DFT results

The neutral Ga vacancy (site 2 of 4) in In2Ga6P7As in Cm (32-atom supercell, elemental reference states) was studied in DFT-LDA (remark: doubtful: it includes the strain energy of another functional's geometry), where its formation energy equals 3.82 eV.
Within DFT (PBEsol), a neutral native Sc interstitial in Sc8InS4 in I4/m (26-atom supercell, elemental reference states) is found to have a formation energy of 2.63 eV.